Task: estimate the r2SCAN ΔSCF on r2SCAN+rVV10 geometries result for a surface Ni atom (bonded to 4 Si, and to Cl of the adsorbate; 0.2 Å above the adsorbate-free surface's top heavy atom) beside reacted WCl6 (split into Cl4W (on Ni and Si) and 2 × Cl (on Si)) on bare NiSi(010), in the setting Pnma, whose b is the shortest axis (coverage 0.89 per nm²) (remark: its lab check passed, but had no case like this; the thin slab distorts; the surface is metastable, as it has a lower form; its calibration, in a metal, may not carry over; other products may be lower).
Answer: binding energy Eb of the nickel 2p3/2 level with respect to the Fermi energy after calibration to one experimental line 852.89 eV